crystal  symmetry  system  method  result
Al2CO (aluminum monoxycarbide)  Pna21  -  r2SCAN  ΔEf -1.43 eV atom⁻¹
Ti5Mn4  C2/m  -  r2SCAN  magnetic moment 0.00 μB per atom
V4MnFe2  I4/mmm  -  r2SCAN  D_calc 6.76 g cm⁻³; formation energy with respect to competing phases 21 meV atom⁻¹; crystal binding energy relative to isolated atoms 4.58 eV atom⁻¹; total density of states (TDOS) at EF 0.65 per eV per atom
Nb8Mn12Be3Zn  P2/m  -  PBEsol  shear modulus μ 101 GPa; Young modulus 267 GPa
NaFeI4  I-4  -  r²SCAN+U+rVV10  energy gain of noncollinear order at fixed geometry 0.0 meV per magnetic atom; stabilisation energy of non-coplanar magnetic order with respect to the lowest-energy planar or collinear order 0.0 meV per magnetic atom; energy gain of the most stable spin configuration, collinear or otherwise, over ferromagnetic alignment 8 meV per magnetic atom; magnetization allowing for noncollinear spins 0.00 T; net magnetic moment per magnetic atom with unconstrained spin directions 0.00 Bohr magnetons
BeSi(AsO4)2  P-4  -  diffusion Monte Carlo on cohesion (with LDA's fixed nodes, against r²SCAN)  diffusion Monte Carlo correction to the cohesive energy 0.06 eV atom⁻¹
LaMnHfO5  P31m  -  r²SCAN+U  D_calc 7.21 g cm⁻³; formation energy with respect to competing phases 33 meV atom⁻¹
RbPbBi  Pnma  -  r2SCAN  ΔEf -0.35 eV atom⁻¹
Zr4PtSi4  Amm2  -  r2SCAN  magnetic moment 0.00 μB per atom
Sc2ZrO5  P-1  -  r2SCAN  V/N 11.8 Å³/atom
Y3Ni16P4Se14  P-3  no spin  r²SCAN+rVV10  D_calc 5.86 g cm⁻³; crystal binding energy relative to isolated atoms 4.56 eV atom⁻¹; total density of states (TDOS) at EF 0.737 per eV per atom
FeAl4  Pmmn  no spin  r2SCAN  D_calc 3.63 g cm⁻³; crystal binding energy relative to isolated atoms 3.95 eV atom⁻¹; total density of states (TDOS) at EF 0.419 per eV per atom
SrNbVO6  P21/c  -  r2SCAN  V/N 14.0 Å³/atom
BiCrBPTe6  P-1  -  r²SCAN+rVV10  calculated E_gap 0.59 eV
Cs3Bi2Cu3S6  C2/m  -  r2SCAN  V/N 26.4 Å³/atom
Li2Cu2O3  P-1  -  r2SCAN  magnetic moment 0.00 μB per atom